Calculated properties

KSrPTe₄ (P2₁/m) / r2SCAN+rVV10 / electrons per atom (filled shells, K 3p): 6.0 / band centre from the valence band top (filled shells, K 3p): -14.04 eV / electrons per atom (filled shells, P 3p): 3.2 / band centre from the valence band top (filled shells, P 3p): -5.54 eV / electrons per atom (filled shells, Te 5s): 1.8 / band centre from the valence band top (filled shells, Te 5s): -10.29 eV